Simulation summary

| compound | theory | remark | result |
|---|---|---|---|
| GaPSb (62.5% Sb)–CdSSe (25% Se) heterointerface, (110) orientation, at the in-plane lattice constant of InP | HSE06 + SOC | - | ΔEv (GaP0.375Sb0.625 relative to CdS0.75Se0.25) 1.589 eV; theoretical energy gap of GaP0.375Sb0.625 0.940 eV; theoretical energy gap of CdS0.75Se0.25 1.855 eV |
| β-Al0.25In0.25Ga1.5O3/β-Al0.5In0.25Ga1.25O3 on β-Al0.5In0.25Ga1.25O3(010) | a dielectric-dependent hybrid + SOC | this method failed a lab check: barrier for holes | ΔEv (β-Al0.25In0.25Ga1.5O3 relative to β-Al0.5In0.25Ga1.25O3) -0.073 eV |
| Ba0.5Pb0.5TiO3–NaNbO3 heterointerface, (001) orientation, at the in-plane lattice constant of KTaO3 | a dielectric-dependent hybrid + SOC | - | ΔEv (Ba0.5Pb0.5TiO3 relative to NaNbO3) 0.688 eV; theoretical energy gap of Ba0.5Pb0.5TiO3 2.585 eV; theoretical energy gap of NaNbO3 3.147 eV |
| LaScO3–Sr0.5Pb0.5Zr0.25Hf0.75O3 heterointerface, (001) orientation, at the in-plane lattice constant of LaScO3 | a dielectric-dependent hybrid + SOC | - | ΔEv (LaScO3 relative to Sr0.5Pb0.5Zr0.25Hf0.75O3) -0.780 eV; theoretical energy gap of LaScO3 6.168 eV; theoretical energy gap of Sr0.5Pb0.5Zr0.25Hf0.75O3 4.273 eV |
| Zn0.0625Cd0.9375S0.0625Se0.9375/In0.1875Ga0.8125Sb on AlSb(110) | HSE06 + SOC | - | ΔEv (Zn0.0625Cd0.9375S0.0625Se0.9375 relative to In0.1875Ga0.8125Sb) -1.477 eV; theoretical energy gap of Zn0.0625Cd0.9375S0.0625Se0.9375 1.345 eV; theoretical energy gap of In0.1875Ga0.8125Sb 0.398 eV |
| Y0.5Bi0.5GaO3–KNb0.75Sb0.25O3 heterointerface, (001) orientation, at the in-plane lattice constant of PbTiO3 | a dielectric-dependent hybrid + SOC | - | ΔEv (Y0.5Bi0.5GaO3 relative to KNb0.75Sb0.25O3) 1.047 eV; theoretical energy gap of Y0.5Bi0.5GaO3 4.229 eV; theoretical energy gap of KNb0.75Sb0.25O3 3.302 eV |
| KTaO3/BiScO3 on BiScO3(001) | a dielectric-dependent hybrid + SOC | - | ΔEv (KTaO3 relative to BiScO3) -0.705 eV; theoretical energy gap of KTaO3 3.691 eV; theoretical energy gap of BiScO3 3.488 eV |
| β-(Al0.625Ga0.375)2O3–β-Al0.25In0.25Ga1.5O3 heterointerface, (010) orientation, at the in-plane lattice constant of β-Ga2O3 | a dielectric-dependent hybrid + SOC | this method failed a lab check: barrier for holes | ΔEv (β-(Al0.625Ga0.375)2O3 relative to β-Al0.25In0.25Ga1.5O3) -0.054 eV |
| Ca0.5Pb0.5Sn0.75Ti0.25O3–KTa0.25Sb0.75O3 heterointerface, (001) orientation, at the in-plane lattice constant of Ca0.5Pb0.5Sn0.75Ti0.25O3 | a dielectric-dependent hybrid + SOC | - | ΔEv (Ca0.5Pb0.5Sn0.75Ti0.25O3 relative to KTa0.25Sb0.75O3) 1.311 eV; theoretical energy gap of Ca0.5Pb0.5Sn0.75Ti0.25O3 3.753 eV; theoretical energy gap of KTa0.25Sb0.75O3 3.073 eV |
| KNbO3–K0.5Na0.5NbO3 heterointerface, (001) orientation, at the in-plane lattice constant of Sr0.5Pb0.5TiO3 | a dielectric-dependent hybrid + SOC | - | ΔEv (KNbO3 relative to K0.5Na0.5NbO3) 0.019 eV; theoretical energy gap of KNbO3 2.966 eV; theoretical energy gap of K0.5Na0.5NbO3 3.093 eV |
| Ge–AlAsSb (12.5% Sb) heterointerface, (110) orientation, at the in-plane lattice constant of GaAs | HSE06 + SOC | - | ΔEv (Ge relative to AlAs0.875Sb0.125) 0.952 eV; theoretical energy gap of Ge 0.711 eV; theoretical energy gap of AlAs0.875Sb0.125 1.599 eV |
| K0.5Na0.5TaO3/La0.5Y0.5ScO3 on SrTiO3(001) | a dielectric-dependent hybrid + SOC | - | ΔEv (K0.5Na0.5TaO3 relative to La0.5Y0.5ScO3) -0.219 eV; theoretical energy gap of K0.5Na0.5TaO3 4.009 eV; theoretical energy gap of La0.5Y0.5ScO3 6.366 eV |
| K0.5Ag0.5TaO3/NaNbO3 on K0.5Ag0.5TaO3(001) | a dielectric-dependent hybrid + SOC | - | ΔEv (K0.5Ag0.5TaO3 relative to NaNbO3) 0.120 eV; theoretical energy gap of K0.5Ag0.5TaO3 3.584 eV; theoretical energy gap of NaNbO3 3.269 eV |
| SrTiO3–PbSnO3 heterointerface, (001) orientation, at the in-plane lattice constant of KTaO3 | a dielectric-dependent hybrid + SOC | - | ΔEv (SrTiO3 relative to PbSnO3) -0.215 eV; theoretical energy gap of SrTiO3 3.371 eV; theoretical energy gap of PbSnO3 3.183 eV |
| AlGaN (68.75% Al)–AlN heterointerface, (0001) orientation, at the in-plane lattice constant of AlN | HSE06 + SOC | this method failed a lab check: barrier for holes | ΔEv (Al0.6875Ga0.3125N relative to AlN) 0.279 eV |
| Sr0.5Pb0.5Zr0.5Ti0.5O3–SrHfO3 heterointerface, (001) orientation, at the in-plane lattice constant of PrScO3 | a dielectric-dependent hybrid + SOC | - | ΔEv (Sr0.5Pb0.5Zr0.5Ti0.5O3 relative to SrHfO3) 1.351 eV; theoretical energy gap of Sr0.5Pb0.5Zr0.5Ti0.5O3 3.294 eV; theoretical energy gap of SrHfO3 6.371 eV |
| KSbO3–LaAl0.75Sc0.25O3 heterointerface, (001) orientation, at the in-plane lattice constant of NdGaO3 | a dielectric-dependent hybrid + SOC | - | ΔEv (KSbO3 relative to LaAl0.75Sc0.25O3) -0.602 eV; theoretical energy gap of KSbO3 1.944 eV; theoretical energy gap of LaAl0.75Sc0.25O3 5.977 eV |
| GaAs–ZnSeTe (25% Te) heterointerface, (110) orientation, at the in-plane lattice constant of GaAs | HSE06 + SOC | - | ΔEv (GaAs relative to ZnSe0.75Te0.25) 0.480 eV; theoretical energy gap of GaAs 1.304 eV; theoretical energy gap of ZnSe0.75Te0.25 1.953 eV |
| CdSeTe (37.5% Te)–InAsSb (68.75% Sb) heterointerface, (110) orientation, at the in-plane lattice constant of MgS0.125Te0.875 | HSE06 + SOC | a layer has next to no gap | ΔEv (CdSe0.625Te0.375 relative to InAs0.3125Sb0.6875) -0.897 eV; theoretical energy gap of CdSe0.625Te0.375 1.053 eV; theoretical energy gap of InAs0.3125Sb0.6875 -0.036 eV |
| β-(Al0.75In0.25)2O3–β-(Al0.25Ga0.75)2O3 heterointerface, (010) orientation, at the in-plane lattice constant of β-(Al0.75In0.25)2O3 | a dielectric-dependent hybrid + SOC | this method failed a lab check: barrier for holes | ΔEv (β-(Al0.75In0.25)2O3 relative to β-(Al0.25Ga0.75)2O3) -0.323 eV |
| CdMgS (56.25% Cd)–In0.125Ga0.875As0.75Sb0.25 heterointerface, (110) orientation, at the in-plane lattice constant of InP | HSE06 + SOC | - | ΔEv (Cd0.5625Mg0.4375S relative to In0.125Ga0.875As0.75Sb0.25) -2.113 eV; theoretical energy gap of Cd0.5625Mg0.4375S 2.799 eV; theoretical energy gap of In0.125Ga0.875As0.75Sb0.25 0.490 eV |
| PbHf0.25Ti0.75O3–KTaO3 heterointerface, (001) orientation, at the in-plane lattice constant of PbHf0.25Ti0.75O3 | a dielectric-dependent hybrid + SOC | - | ΔEv (PbHf0.25Ti0.75O3 relative to KTaO3) 1.060 eV; theoretical energy gap of PbHf0.25Ti0.75O3 2.509 eV; theoretical energy gap of KTaO3 3.784 eV |
| GaAs/ZnS0.1875Se0.8125 on GaAs(110) | HSE06 + SOC | - | ΔEv (GaAs relative to ZnS0.1875Se0.8125) 1.016 eV; theoretical energy gap of GaAs 1.304 eV; theoretical energy gap of ZnS0.1875Se0.8125 2.358 eV |
| MgZnO (18.75% Mg)–ZnO heterointerface, (0001) orientation, at the in-plane lattice constant of Mg0.1875Zn0.8125O | HSE06 + SOC | this method failed a lab check: barrier for holes | ΔEv (Mg0.1875Zn0.8125O relative to ZnO) -0.116 eV |
| La0.5Y0.5Al0.25In0.75O3–KTaO3 heterointerface, (001) orientation, at the in-plane lattice constant of KTaO3 | a dielectric-dependent hybrid + SOC | - | ΔEv (La0.5Y0.5Al0.25In0.75O3 relative to KTaO3) 0.114 eV; theoretical energy gap of La0.5Y0.5Al0.25In0.75O3 5.284 eV; theoretical energy gap of KTaO3 3.775 eV |
| PbZr0.25Hf0.75O3/SrSnO3 on PbZr0.25Hf0.75O3(001) | a dielectric-dependent hybrid + SOC | - | ΔEv (PbZr0.25Hf0.75O3 relative to SrSnO3) 1.387 eV; theoretical energy gap of PbZr0.25Hf0.75O3 3.499 eV; theoretical energy gap of SrSnO3 3.988 eV |
| HgZnTe (25% Hg)–GaSb heterointerface, (110) orientation, at the in-plane lattice constant of GaSb | HSE06 + SOC | - | ΔEv (Hg0.25Zn0.75Te relative to GaSb) -0.519 eV; theoretical energy gap of Hg0.25Zn0.75Te 1.288 eV; theoretical energy gap of GaSb 0.593 eV |
| K0.5Na0.5Ta0.25Nb0.75O3–SrSnO3 heterointerface, (001) orientation, at the in-plane lattice constant of SrSnO3 | a dielectric-dependent hybrid + SOC | - | ΔEv (K0.5Na0.5Ta0.25Nb0.75O3 relative to SrSnO3) 0.762 eV; theoretical energy gap of K0.5Na0.5Ta0.25Nb0.75O3 2.980 eV; theoretical energy gap of SrSnO3 4.281 eV |
| AgTa0.5Nb0.5O3–LaAl0.75Sc0.25O3 heterointerface, (001) orientation, at the in-plane lattice constant of LaGaO3 | a dielectric-dependent hybrid + SOC | - | ΔEv (AgTa0.5Nb0.5O3 relative to LaAl0.75Sc0.25O3) 0.771 eV; theoretical energy gap of AgTa0.5Nb0.5O3 2.602 eV; theoretical energy gap of LaAl0.75Sc0.25O3 6.087 eV |
| MgSTe (56.25% Te)–GaSb heterointerface, (110) orientation, at the in-plane lattice constant of GaSb | HSE06 + SOC | - | ΔEv (MgS0.4375Te0.5625 relative to GaSb) -1.770 eV; theoretical energy gap of MgS0.4375Te0.5625 2.817 eV; theoretical energy gap of GaSb 0.593 eV |
| Cd0.8125Mg0.1875S0.8125Te0.1875–In0.5Ga0.5As0.625Sb0.375 heterointerface, (110) orientation, at the in-plane lattice constant of InAs | HSE06 + SOC | - | ΔEv (Cd0.8125Mg0.1875S0.8125Te0.1875 relative to In0.5Ga0.5As0.625Sb0.375) -1.271 eV; theoretical energy gap of Cd0.8125Mg0.1875S0.8125Te0.1875 1.690 eV; theoretical energy gap of In0.5Ga0.5As0.625Sb0.375 0.213 eV |
| LaSc0.75Y0.25O3–LaSc0.5In0.5O3 heterointerface, (001) orientation, at the in-plane lattice constant of LaSc0.5In0.5O3 | a dielectric-dependent hybrid + SOC | - | ΔEv (LaSc0.75Y0.25O3 relative to LaSc0.5In0.5O3) -0.105 eV; theoretical energy gap of LaSc0.75Y0.25O3 6.275 eV; theoretical energy gap of LaSc0.5In0.5O3 6.361 eV |